| crystal | space group | system | functional | remark | S at carrier concentration 1e+18 cm⁻³ and T = 900 K [uV/K] | S at carrier concentration 1e+19 cm⁻³ and T = 900 K [uV/K] | S at carrier concentration 1e+20 cm⁻³ and T = 900 K [uV/K] | S at carrier concentration 1e+21 cm⁻³ and T = 900 K [uV/K] |
|---|---|---|---|---|---|---|---|---|
| CdBe₄Te₅ | I4̄m2 | mobile electrons | HSE06+SOC | - | -646 | -449 | -265 | -117 |
| PuBr3-type neodymium(III) bromide | - | mobile electrons | HSE06 | - | -641 | -443 | -250 | -94 |
| 3R-gallium(II) selenide | - | mobile electrons | HSE06+SOC | - | -685 | -487 | -293 | -118 |
| SrCdGe | Pnma | mobile electrons | r2SCAN+SOC | The undoped crystal's own electrons and holes change the coefficient by 10 μV/K or more up to 10²⁰ per cm³ at 300 K, up to 10²⁰ at 600 K and up to 10²¹ at 900 K, and the second set's often at heavier doping and lower temperature too. Those values hang on the overlap, and on giving electrons and holes the same relaxation time. r2SCAN can close a real gap. HSE06 gives these bands no gap | -35 | -37 | -51 | -88 |